Computed values

At the MACE-MPA-0 (machine-learned potential) level, NiCr2S4 (C2/m) shows an average volume per atom of 16.1 Å³ per atom.
At the HSE06 hybrid DFT level, cotunnite-type calcium fluoride shows a formation energy from the elements of -4.04 eV atom⁻¹. In the lab, CaF2 (Fm-3m) shows a formation enthalpy of -1220 kJ/mol (298 K).
According to HSE06 hybrid DFT, the (11-20) surface of HfTiPd4Al2 (P-6m2) (8.4 Å film) has a computed bandgap of 0.00 eV.
According to GLLB-SC, Ba2SrSTeSe (Pm) (remark: doubtful) has a me* of 0.43 m_0.